When P21/c-phase Hf₀.₇₅Zr₀.₂₅O₂ with an uncompensated oxygen-vacancy concentration of 6.25% of oxygen sites (fully relaxed Hf₂₄Zr₈O₆₀ supercell, one special quasi-random structure) is calculated with DFT (r2SCAN) (remark: not checked against measurements), the average clamped static dielectric constant is 18.8, the tr(ε∞)/3 is 5.47, the lowest principal static dielectric constant at constant strain is 15.6, the intermediate principal static κ at fixed strain is 19.3 and the ε_max^S (static, largest principal value) is 21.6.

We ran DFT (LDA) on t-phase (P42/nmc) Hf₀.₅Zr₀.₅O₂ with Ge dopants on 3.12% of cation sites and non-charge-compensating vacancies on 3.12% of O sites (fully relaxed Zr₁₆Hf₁₅GeO₆₂ supercell, one special quasi-random structure) (remark: the same calculation in r2SCAN+rVV10 missed its lab check; linear only in small fields; functionals disagree widely) and found that its average clamped static dielectric constant is 43.7, its lowest principal static dielectric constant at constant strain is 21.3, its intermediate principal static κ at fixed strain is 51.4 and its ε_max^S (static, largest principal value) is 58.6.

We ran DFT-PBEsol on the tetragonal (P42/nmc) phase of Hf₀.₅Zr₀.₅O₂ doped with Y on 12.5% of cation sites, with 3.12% of the O sites vacant for charge compensation (Hf₁₄Zr₁₄Y₄O₆₂ SQS supercell, one configuration, matched to the polar phase's (001) plane at -2% biaxial strain, own lowest-energy orientation) (remark: the same calculation in r2SCAN+rVV10 missed its lab check; the tetragonal cell is distorted, and is tetragonal only on average) and found that its average clamped static dielectric constant is 32.4, its out-of-plane static k value at fixed strain (4-fold axis perpendicular to the film plane) is 25.1, its lowest principal static dielectric constant at constant strain is 25.0, its intermediate principal static κ at fixed strain is 34.5 and its ε_max^S (static, largest principal value) is 37.6.

We ran DFT-PBEsol on the polar Pca2₁ phase of Hf₀.₅Zr₀.₅O₂ with 6.25 cat.% Gd and compensating vacancies on 1.56% of O sites ((001) growth plane, +2% biaxial strain, disorder represented by a single quasi-random Hf₁₅Zr₁₅Gd₂O₆₃ supercell) (remark: not checked against measurements) and found that its average clamped static dielectric constant is 26.9, its εzz^S (static, z along the film normal) is 27.8, its tr(ε∞)/3 is 5.25, its static relative permittivity εr along the long axis a at constant strain is 22.7, its strain-clamped static dielectric constant εbb is 30.3 and its polar-axis (c) static dielectric constant, strain-clamped is 27.8.

We ran r2SCAN+rVV10 with PBEsol's Born charges and ε∞ on rutile TiO2 ((001) film strained 25% of the way to the lattice of RhO2, space group P42/mnm, the ideal rutile cell's axes a ≤ b, single domain at 0 K and fixed strain) (remark: this method missed its lab check; functionals disagree over twofold along one direction; undoped rutile TiO2 comes out much too soft) and found that its mean static relative permittivity is 263, its static dielectric constant εs normal to the film plane is 355, its zero-frequency relative permittivity along a is 216, its static relative permittivity along the b axis is 216 and its εc(0) is 355.

We ran DFT-PBEsol on t-phase (P42/nmc) HfO₂ with Sn dopants on 6.25% of cation sites and non-charge-compensating vacancies on 3.12% of O sites (fully relaxed Hf₃₀Sn₂O₆₂ supercell, one special quasi-random structure) (remark: the same calculation in r2SCAN+rVV10 missed its lab check; the tetragonal cell is distorted, and is tetragonal only on average; the cell is held, and may deform if free) and found that its average clamped static dielectric constant is 44.6, its lowest principal static dielectric constant at constant strain is 21.9, its intermediate principal static κ at fixed strain is 52.3 and its ε_max^S (static, largest principal value) is 59.6.

We ran r2SCAN+rVV10 on the polar Pca2₁ phase of HfO₂ with 12.5 cat.% La and compensating vacancies on 3.12% of O sites (fully relaxed Hf₂₈La₄O₆₂ supercell, one special quasi-random structure) and found that its average clamped static dielectric constant is 23.7, its static relative permittivity εr along the long axis a at constant strain is 22.3, its strain-clamped static dielectric constant εbb is 23.7 and its polar-axis (c) static dielectric constant, strain-clamped is 24.9.

We ran r2SCAN+rVV10 on polar orthorhombic (Pca21) ZrO2 with Al on 6.25% of the cation sites and compensating vacancies on 1.56% of the O sites (stress-free, one quasi-random Zr30Al2O63 cell) and found that its average clamped static dielectric constant is 29.5, its static relative permittivity εr along the long axis a at constant strain is 20.9, its strain-clamped static dielectric constant εbb is 28.3 and its polar-axis (c) static dielectric constant, strain-clamped is 39.3.